First-principles data

formula; space group; method; remark; mean electron mass [m_e]
C10H6Te2; P-1; rVV10; -; 1.64
cubic perovskite CsCdF3; Pm-3m; r2SCAN+rVV10; -; 0.42
CuGa4AlTe8; P-42m, #111; TASK; doubtful; 0.22
CaSnS2; Fd-3m, #227; r2SCAN meta-GGA; -; 0.36